Simulation summary

With DFT (r2SCAN), we obtain for MnPd<sub>2</sub>Au<sub>9</sub> (space group P4/mmm, No. 123) a Mn spin moment magnitude (with SOC) of 4.35 Bohr magnetons and a total spin moment M<sub>spin</sub> with spin–orbit coupling (SOC) of 4.54 μB per formula unit.
With DFT (r2SCAN), we obtain for RbIr(PO<sub>4</sub>)<sub>2</sub> (space group R-3, No. 148) an Ir spin moment magnitude (with SOC) of 0.64 Bohr magnetons and a total spin moment M<sub>spin</sub> with spin–orbit coupling (SOC) of 1.65 μB per formula unit.
Calculations on HfMn2Pt9 (space group P4/mmm) with DFT (r2SCAN) yield a Mn spin moment magnitude (with SOC) of 4.09 Bohr magnetons and a total spin moment M<sub>spin</sub> with spin–orbit coupling (SOC) of 9.33 μB per formula unit.
With DFT (r2SCAN), we obtain for HfTiZnAl (space group P4mm) a Ti spin moment magnitude (with SOC) of 0.77 Bohr magnetons and a total spin moment M<sub>spin</sub> with spin–orbit coupling (SOC) of 1.06 μB per formula unit.
With DFT (r2SCAN), we obtain for CrPt<sub>2</sub>Sn<sub>4</sub> (space group R-3m, No. 166) a Cr spin moment magnitude (with SOC) of 3.56 Bohr magnetons and a total spin moment M<sub>spin</sub> with spin–orbit coupling (SOC) of 3.66 μB per formula unit.
With DFT (r2SCAN), we obtain for Pu2NaK3O6 (space group C2/m) a Pu spin moment magnitude (with SOC) of 3.44 Bohr magnetons and a total spin moment M<sub>spin</sub> with spin–orbit coupling (SOC) of 7.71 μB per formula unit.
With DFT (r2SCAN), we obtain for HfZr<sub>2</sub>Co<sub>2</sub>Pd<sub>2</sub>As<sub>4</sub> (space group Pm, No. 6) a Co spin moment magnitude (with SOC) of 0.82 Bohr magnetons.
With r2SCAN+U, we obtain for Ba<sub>4</sub>CrSn<sub>3</sub>O<sub>12</sub> (space group Im-3m, No. 229) a Cr spin moment magnitude (with SOC) of 1.78 Bohr magnetons and a total spin moment M<sub>spin</sub> with spin–orbit coupling (SOC) of 2.00 μB per formula unit.
Calculations on InCmCl<sub>6</sub> (space group C2, No. 5) with r2SCAN+rVV10 yield an absolute local spin moment on curium including SOC of 6.51 Bohr magnetons and a total spin moment M<sub>spin</sub> with spin–orbit coupling (SOC) of 6.84 μB per formula unit.
Calculations on NpPbLiCl6 (space group P-31c) with r2SCAN+rVV10 yield a Np spin moment magnitude (with SOC) of 3.55 Bohr magnetons.
With DFT (r2SCAN), we obtain for WFe<sub>4</sub>Pd (space group F-43m, No. 216) a W spin moment magnitude (with SOC) of 1.06 Bohr magnetons, a Fe spin moment magnitude (with SOC) of 2.51 Bohr magnetons and a total spin moment M<sub>spin</sub> with spin–orbit coupling (SOC) of 8.51 μB per formula unit.
With DFT (r2SCAN), we obtain for YCo<sub>4</sub>Sb<sub>2</sub> (space group P4<sub>2</sub>/mnm, No. 136) a Co spin moment magnitude (with SOC) of 1.68 Bohr magnetons and a total spin moment M<sub>spin</sub> with spin–orbit coupling (SOC) of 6.22 μB per formula unit.